First-principles data

Task: estimate the GGA-PBEsol result for the step edge parallel to [001] between (110) terraces of Ta (elemental tantalum) in Im-3m (unreconstructed, one layer high, from the vicinal (320) surface with terraces 11.6 Å wide).
Answer: lowering of the step energy by relaxation (per period) 256 meV, number of missing neighbours per period (within 3.41 Å, beyond the terraces') 2, step period 3.28 Å and step height 2.32 Å

Task: estimate the GGA-PBEsol result for the [1-210]-oriented step edge, as found on vicinal surfaces inclined toward (10-10), on the (10-11) face of Ru (elemental ruthenium) in P6_3/mmc (unreconstructed, terrace ending in a close pair of planes, one layer high, from the vicinal (30-32) surface with terraces 13.4 Å wide, second lowest-energy edge termination in PBEsol, whose least coordinated atom is Ru with 6 neighbours).
Answer: lowering of the step energy by relaxation (per period) 81 meV, number of missing neighbours per period (within 3.15 Å, beyond the terraces') 2.62, step period 2.69 Å and step height 2.04 Å

Task: estimate the GGA-PBEsol result for the [011]-oriented step edge on the aluminum-terminated (100) face of NiAl (nickel monoaluminide) in Pm-3m (unreconstructed, one layer high, from the vicinal (6 -1 1) surface with terraces 12.2 Å wide, lowest-energy edge termination in PBEsol at midway chemical potentials, whose least coordinated atom is Al with 7 neighbours, with 1 fewer Al atom per period than the crystal and its terraces would have).
Answer: lowering of the step energy by relaxation (per period) 194 meV, number of missing neighbours per period (within 2.98 Å, beyond the terraces') 4, step period 4.05 Å and step height 2.86 Å

Task: estimate the GGA-PBEsol result for B-steps, running along a close-packed direction with triangular microfacets, on the (111) surface of Al (aluminium) in Fm-3m (unreconstructed, one layer high, from the vicinal (221) surface with terraces 8.2 Å wide).
Answer: lowering of the step energy by relaxation (per period) 27 meV, number of missing neighbours per period (within 3.41 Å, beyond the terraces') 2, step period 2.84 Å and step height 2.32 Å

Q: What does GGA-PBEsol give for the triangular-microfaceted close-packed step (B step) between N-terminated (111) terraces of TiN (titanium(III) nitride) in Fm-3m (unreconstructed, one layer high, from the vicinal (221) surface with terraces 8.6 Å wide, second lowest-energy edge termination in PBEsol at midway chemical potentials, whose least coordinated atom is N with 2 neighbours, with 0.33 more N atoms per period than the crystal and its terraces would have) (remark: may include a rearrangement that the flat terrace's cell can't make)?
A: The lowering of the step energy by relaxation (per period) is 153 meV.

Task: estimate the GGA-PBEsol result for the step edge parallel to [001] between (110) terraces of Cu (copper) in Fm-3m (unreconstructed, one layer high, from the vicinal (430) surface with terraces 8.8 Å wide).
Answer: lowering of the step energy by relaxation (per period) 6 meV, number of missing neighbours per period (within 3.03 Å, beyond the terraces') 1, step period 3.57 Å and step height 1.26 Å

Q: What does GGA-PBEsol give for the close-packed ledge of type A, with a fourfold microfacet, on (111)-oriented surfaces of NiSi2 (nickel disilicide) (fluorite structure, unreconstructed, terrace ending in a whole Si-Ni-Si layer, one layer high, from the vicinal (112) surface with terraces 8.8 Å wide, second lowest-energy edge termination in PBEsol at midway chemical potentials, whose least coordinated atom is Si with 5 neighbours, with 1 more Si atom per period than the crystal and its terraces would have)?
A: The lowering of the step energy by relaxation (per period) is 163 meV, the number of missing neighbours per period (within 2.80 Å, beyond the terraces') is 2.67, the step period is 3.81 Å and the step height is 3.11 Å.

Q: What does GGA-PBEsol give for the open step along [1-100] on the (0001) surface of Ti in P63/mmc (unreconstructed, one layer high, from the vicinal (11-24) surface with terraces 2.9 Å wide, mean of two alternating steps)?
A: The lowering of the step energy by relaxation (per period) is 27 meV, the number of missing neighbours per period (within 3.41 Å, beyond the terraces') is 4, the step period is 5.02 Å and the step height is 2.30 Å.

Q: What does GGA-PBEsol give for the step edge parallel to [001] between (110) terraces of Mo (molybdenum) in Im-3m (unreconstructed, one layer high, from the vicinal (320) surface with terraces 11.1 Å wide)?
A: The lowering of the step energy by relaxation (per period) is 224 meV, the number of missing neighbours per period (within 3.25 Å, beyond the terraces') is 2, the step period is 3.13 Å and the step height is 2.21 Å.

Q: What does GGA-PBEsol give for the step edge parallel to [1-10] between (110) terraces of W (wolfram) in Im-3m (unreconstructed, one layer high, from the vicinal (9 9 -2) surface with terraces 14.2 Å wide)?
A: The lowering of the step energy by relaxation (per period) is 487 meV, the number of missing neighbours per period (within 3.28 Å, beyond the terraces') is 4, the step period is 4.46 Å and the step height is 2.23 Å.